Calculated properties

Compound	Space group	Functional	Result
Cs2Ca(TeO3)2	R-3m, #166	r2SCAN meta-GGA	cell volume per atom 20.9 Å^3/atom
LiPdCrO4	Imma, #74	r2SCAN+U	electron effective mass 1.10 m_0
GdPd2Al3	P6/mmm, #191	r2SCAN meta-GGA	unscreened Drude ħω_p 4.94 eV; smallest principal value of unscreened ħω_p 4.69 eV; lowest plasmon energy 15.50 eV; localised surface plasmon Q factor (−ε_1/ε_2) for 633 nm light 0.07; solar absorptivity of the opaque material 41 %; VLT (10 nm film) 39 %
Ba3NpTi2O9	P-3m1, #164	r2SCAN meta-GGA	m_n* parallel to the (001) plane 1.2 m_0; electron mass parallel to the c-axis 1.5 m_0
CmPoBr	P4/nmm, #129	r2SCAN+rVV10	formation enthalpy -1.55 eV atom⁻¹
NaLi3(NO3)4	R32, #155	r2SCAN meta-GGA	calculated direct gap E_g^dir 3.42 eV
LiCuCl4	P21/c, #14	r2SCAN+SOC	valence-band spin-splitting energy 0.00 meV; spin-splitting coefficient α_VB 0.00 eV Å; CB spin splitting 0.00 meV; conduction band spin splitting parameter α_c 0.00 eV Å
Y2AgBiO6	R3, #146	r2SCAN meta-GGA	energy separation ΔE to the next valence band 0.10 eV
Co7O2(AsO6)(AsO4)	Imma	r2SCAN+U	hole effective mass along the a axis 9.4 m_0; effective hole mass parallel to b 16 m_0; c-axis hole effective mass 42 m_0
Sr3CrSb2O9	P-3m1, #164	r2SCAN+U	spontaneous magnetization 0.21 T; spin polarization ratio at the Fermi level 24 %
Pd4Au3Zn2	C2/m, #12	r2SCAN meta-GGA	average Bader volume per Pd atom 15.8 Å3; average Bader volume per Au atom 17.8 Å3; average Bader volume per Zn atom 11.4 Å3
Sr2Pd4SnSi3	P-4m2	r2SCAN meta-GGA	width of the photon-energy range with hyperbolic dispersion 0.00 eV; mean interband ε″ (800–2500 nm) 37
Bi2MnSe4	Fd-3m	r2SCAN+rVV10	C11 71.2 GPa; C12 47.8 GPa; C44 19.1 GPa
Y3Co4Ga2	C2/m, #12	r2SCAN meta-GGA	C11 131 GPa; C12 45.6 GPa; C13 61.8 GPa; C22 179 GPa; C23 78.6 GPa; C33 159 GPa
Rb2SrNpTe4	P2/m	r2SCAN+rVV10 shifted to the HSE06 gap	calculated onset–gap separation (E_onset − E_gap) 0.33 eV; direct absorption edge (α = 10 μm⁻¹) 1.75 eV; direct absorption coefficient at 589 nm 13 per μm; theoretical maximum power conversion efficiency of a 0.5 μm thick solar cell from direct absorption 22.4 %
Mg4NiAu2	R-3m, #166	r2SCAN meta-GGA	ε_2 at 0.5 eV excluding the intraband (Drude) term 56; ε_2 at 0.75 eV excluding the intraband (Drude) term 36; ε_2 at 1 eV excluding the intraband (Drude) term 43; ε_2 at 1.25 eV excluding the intraband (Drude) term 46; ε_2 at 1.5 eV excluding the intraband (Drude) term 26; ε_2 at 2 eV excluding the intraband (Drude) term 14